r2SCAN run on Pd2AsSe (P21/c, no. 14) finished: electric field gradient Vzz at As = 7.26 ×10²¹ V/m², EFG asymmetry (As) = 0.50, size of the As NMR quadrupolar coupling CQ = 54.6 MHz, frequency of the uppermost As NQR line = 28.4 MHz, electric field gradient Vzz at Se = 4.24 ×10²¹ V/m², EFG asymmetry (Se) = 0.80
r2SCAN+rVV10 run on Ca3LaSb3 (P213, no. 198) finished: electric field gradient Vzz at La = -3.74 ×10²¹ V/m², EFG asymmetry (La) = 0.00, size of the La NMR quadrupolar coupling CQ = 18.6 MHz, frequency of the uppermost La NQR line = 3.99 MHz, electric field gradient Vzz at Sb = 7.18 ×10²¹ V/m², EFG asymmetry (Sb) = 0.86
r2SCAN run on Zr6RuRh5 (Cmmm) finished: electric field gradient Vzz at Ru = -1.10 ×10²¹ V/m², EFG asymmetry (Ru) = 0.07, size of the Ru NMR quadrupolar coupling CQ = 12.2 MHz, frequency of the uppermost Ru NQR line = 3.65 MHz
r2SCAN run on Zr4RhCu3 (R-3m, no. 166) finished: electric field gradient Vzz at Rh = 0.60 ×10²¹ V/m², EFG asymmetry (Rh) = 0.00
r2SCAN+rVV10 run on ordered SnSe0.5S0.5 (R-3m, no. 166) finished: electric field gradient Vzz at Se = 2.42 ×10²¹ V/m², EFG asymmetry (Se) = 0.00, electric field gradient Vzz at S = -1.04 ×10²¹ V/m², EFG asymmetry (S) = 0.00, size of the S NMR quadrupolar coupling CQ = 1.75 MHz, frequency of the uppermost S NQR line = 0.873 MHz
r2SCAN+U run on Na2CoF4 (Pbam) finished: electric field gradient Vzz at Na = -0.68 ×10²¹ V/m², EFG asymmetry (Na) = 0.86, size of the Na NMR quadrupolar coupling CQ = 1.71 MHz, frequency of the uppermost Na NQR line = 0.956 MHz, electric field gradient Vzz at Co = 8.95 ×10²¹ V/m², EFG asymmetry (Co) = 0.68
r2SCAN run on Ag3Sn (Pm-3m, no. 221) finished: electric field gradient Vzz at Ag = -1.88 ×10²¹ V/m², EFG asymmetry (Ag) = 0.00, electric field gradient Vzz at Sn = 0.00 ×10²¹ V/m²
r2SCAN run on Ta4C2SbAs (P-6m2) finished: electric field gradient Vzz at As = -1.33 ×10²¹ V/m², EFG asymmetry (As) = 0.00, size of the As NMR quadrupolar coupling CQ = 10.0 MHz, frequency of the uppermost As NQR line = 5.02 MHz
r2SCAN run on Na3Cd3RuO8 (R-3m, no. 166) finished: electric field gradient Vzz at Ru = 6.73 ×10²¹ V/m², EFG asymmetry (Ru) = 0.00, size of the Ru NMR quadrupolar coupling CQ = 74.9 MHz, frequency of the uppermost Ru NQR line = 22.5 MHz
r2SCAN+rVV10 run on Ba6Bi2PN (P21/c, no. 14) finished: electric field gradient Vzz at N = 0.33 ×10²¹ V/m², EFG asymmetry (N) = 0.45, size of the N NMR quadrupolar coupling CQ = 0.161 MHz, frequency of the uppermost N NQR line = 0.139 MHz
r2SCAN+rVV10 run on KCd2SbBr8 (P2/m, no. 10) finished: electric field gradient Vzz at Sb = 6.19 ×10²¹ V/m², EFG asymmetry (Sb) = 0.05, size of the Sb NMR quadrupolar coupling CQ = 81.2 MHz, frequency of the uppermost Sb NQR line = 24.4 MHz
r2SCAN run on Sr2IrPd3Ga4 (P-4m2) finished: electric field gradient Vzz at Sr = -1.20 ×10²¹ V/m², EFG asymmetry (Sr) = 0.18, size of the Sr NMR quadrupolar coupling CQ = 8.86 MHz, frequency of the uppermost Sr NQR line = 1.47 MHz
r2SCAN run on ThCu2In (P63/mmc) finished: electric field gradient Vzz at Th = 8.69 ×10²¹ V/m², EFG asymmetry (Th) = 0.00, size of the Th NMR quadrupolar coupling CQ = 654 MHz, frequency of the uppermost Th NQR line = 196 MHz, electric field gradient Vzz at Cu = -1.28 ×10²¹ V/m², EFG asymmetry (Cu) = 0.00
r2SCAN run on BaSrCu2Sn4 (Amm2) finished: electric field gradient Vzz at Ba = -3.73 ×10²¹ V/m², EFG asymmetry (Ba) = 0.63, size of the Ba NMR quadrupolar coupling CQ = 21.3 MHz, frequency of the uppermost Ba NQR line = 11.3 MHz, electric field gradient Vzz at Sr = -1.50 ×10²¹ V/m², EFG asymmetry (Sr) = 0.56
r2SCAN run on PtGa2Al6 (Immm) finished: electric field gradient Vzz at Ga = 2.05 ×10²¹ V/m², EFG asymmetry (Ga) = 0.23, size of the Ga NMR quadrupolar coupling CQ = 8.48 MHz, frequency of the uppermost Ga NQR line = 4.27 MHz
r2SCAN run on Ba2Pd4InSb3 (P-4m2) finished: electric field gradient Vzz at Ba = 2.29 ×10²¹ V/m², EFG asymmetry (Ba) = 0.56, size of the Ba NMR quadrupolar coupling CQ = 13.1 MHz, frequency of the uppermost Ba NQR line = 6.88 MHz, electric field gradient Vzz at In = -4.37 ×10²¹ V/m², EFG asymmetry (In) = 0.00
r2SCAN+rVV10 run on C14H16B2FeO4 (C2/m, no. 12) finished: electric field gradient Vzz at O = 14.7 ×10²¹ V/m², EFG asymmetry (O) = 0.21, size of the O NMR quadrupolar coupling CQ = 9.07 MHz, frequency of the uppermost O NQR line = 2.70 MHz
r2SCAN run on MgZr4Co5 (P4/mmm) finished: electric field gradient Vzz at Mg = -0.48 ×10²¹ V/m², EFG asymmetry (Mg) = 0.00, size of the Mg NMR quadrupolar coupling CQ = 2.29 MHz, frequency of the uppermost Mg NQR line = 0.688 MHz
r2SCAN run on Chevrel-phase EuMo6Se8 finished: electric field gradient Vzz at Eu = -11.4 ×10²¹ V/m², EFG asymmetry (Eu) = 0.14, size of the Eu NMR quadrupolar coupling CQ = 248 MHz, frequency of the uppermost Eu NQR line = 74.2 MHz, electric field gradient Vzz at Mo = -3.29 ×10²¹ V/m², EFG asymmetry (Mo) = 0.48
r2SCAN+rVV10 run on GaAlS3 (Cmc21, no. 36) finished: electric field gradient Vzz at Ga = 4.85 ×10²¹ V/m², EFG asymmetry (Ga) = 0.55, size of the Ga NMR quadrupolar coupling CQ = 20.1 MHz, frequency of the uppermost Ga NQR line = 10.5 MHz, electric field gradient Vzz at Al = -0.53 ×10²¹ V/m², EFG asymmetry (Al) = 0.46
r2SCAN+rVV10 run on NaTaOCl4 (C2, no. 5) finished: electric field gradient Vzz at Na = -0.188 ×10²¹ V/m², EFG asymmetry (Na) = 0.98, size of the Na NMR quadrupolar coupling CQ = 0.472 MHz, frequency of the uppermost Na NQR line = 0.271 MHz, electric field gradient Vzz at Ta = -58.8 ×10²¹ V/m², EFG asymmetry (Ta) = 0.08
r2SCAN run on V2Rh3Si (Cmmm, no. 65) finished: electric field gradient Vzz at Si = 1.31 ×10²¹ V/m², EFG asymmetry (Si) = 0.22
r2SCAN run on Mn5Ru (Cmmm, no. 65) finished: electric field gradient Vzz at Ru = -0.70 ×10²¹ V/m², EFG asymmetry (Ru) = 0.66, size of the Ru NMR quadrupolar coupling CQ = 7.77 MHz, frequency of the uppermost Ru NQR line = 2.18 MHz
r2SCAN run on RbUO2(AsO4) (C2/c) finished: electric field gradient Vzz at As = 0.88 ×10²¹ V/m², EFG asymmetry (As) = 0.45, size of the As NMR quadrupolar coupling CQ = 6.60 MHz, frequency of the uppermost As NQR line = 3.41 MHz
r2SCAN+rVV10 run on RaLaCuS3 (Cmcm) finished: electric field gradient Vzz at Cu = -2.11 ×10²¹ V/m², EFG asymmetry (Cu) = 0.11, size of the Cu NMR quadrupolar coupling CQ = 11.2 MHz, frequency of the uppermost Cu NQR line = 5.61 MHz
r2SCAN+rVV10 run on Au4In2Bi3 (C2/m, no. 12) finished: electric field gradient Vzz at In = 9.98 ×10²¹ V/m², EFG asymmetry (In) = 0.31, size of the In NMR quadrupolar coupling CQ = 186 MHz, frequency of the uppermost In NQR line = 30.8 MHz
r2SCAN run on K2PdTe3O12 (R-3m, no. 166) finished: electric field gradient Vzz at K = 0.46 ×10²¹ V/m², EFG asymmetry (K) = 0.00, size of the K NMR quadrupolar coupling CQ = 0.671 MHz, frequency of the uppermost K NQR line = 0.335 MHz, electric field gradient Vzz at Te = -18.2 ×10²¹ V/m², EFG asymmetry (Te) = 0.12
r2SCAN+rVV10 run on Li2CuAt3 (Cc, no. 9) finished: electric field gradient Vzz at Cu = -0.22 ×10²¹ V/m², EFG asymmetry (Cu) = 0.25, size of the Cu NMR quadrupolar coupling CQ = 1.18 MHz, frequency of the uppermost Cu NQR line = 0.596 MHz
r2SCAN+rVV10 run on BaCu2P2Se6 (P-1, no. 2) finished: electric field gradient Vzz at Ba = 8.95 ×10²¹ V/m², EFG asymmetry (Ba) = 0.49, size of the Ba NMR quadrupolar coupling CQ = 51.1 MHz, frequency of the uppermost Ba NQR line = 26.6 MHz, electric field gradient Vzz at Cu = -4.69 ×10²¹ V/m², EFG asymmetry (Cu) = 0.62
r2SCAN+rVV10 run on BaAg2SiSe3S (P1, no. 1) finished: electric field gradient Vzz at S = 9.58 ×10²¹ V/m², EFG asymmetry (S) = 0.80, size of the S NMR quadrupolar coupling CQ = 16.1 MHz, frequency of the uppermost S NQR line = 8.86 MHz
r2SCAN run on MnCuAu4 (P4/mmm, no. 123) finished: electric field gradient Vzz at Mn = 0.88 ×10²¹ V/m², EFG asymmetry (Mn) = 0.00, size of the Mn NMR quadrupolar coupling CQ = 7.04 MHz, frequency of the uppermost Mn NQR line = 2.11 MHz, electric field gradient Vzz at Cu = 0.19 ×10²¹ V/m², EFG asymmetry (Cu) = 0.00
r2SCAN run on TiV2Au (Ama2) finished: electric field gradient Vzz at Ti = 1.18 ×10²¹ V/m², EFG asymmetry (Ti) = 0.49, size of the Ti NMR quadrupolar coupling CQ = 7.07 MHz, frequency of the uppermost Ti NQR line = 1.48 MHz